First-principles data

Cs2TcBr4I2 (I4/mmm), neutral vacancy on the Cs sublattice, 36-atom supercell, elemental reference states | vdW-DF3-opt1 (remark: doubtful: it includes the strain energy of another functional's geometry) | formation energy E_f: 4.07 eV
Sr2RhGa (R3m) | MACE-MPA-0 (machine-learned potential) | G_VRH: 9.79 GPa | Young's modulus (Voigt–Reuss–Hill average): 25.92 GPa | elastic stiffness constant C11: 50.16 GPa | elastic stiffness constant C12: 28.58 GPa | elastic stiffness constant C13: 10.97 GPa | elastic stiffness constant C33: 31.78 GPa